Computed values

compound, space group, functional, magnetic moment per atom [μ_B/atom]
B₂O₆RbSb, "Cc, monoclinic", DFT (PBE), 0.00
La₅N₁₀Nb₃, "P4mm, tetragonal", r2SCAN meta-GGA, 0.00
N₆Nb₂Zr₃, "C2/m, monoclinic", r2SCAN meta-GGA, 0.00
BH₂Ni₃, "Cmcm, orthorhombic", r2SCAN meta-GGA, 0.00
CoCs₃FeO₅, "Pm, monoclinic", PBE+U, 0.00
KNa₂P₃Zn₃, "P6₃/mmc, hexagonal", r2SCAN meta-GGA, 0.00
GeH4, I41, r2SCAN+rVV10, 0.00
ordered Rb₀.₅Na₀.₅GdO₂, "Cmcm, orthorhombic", DFT (PBE), 0.00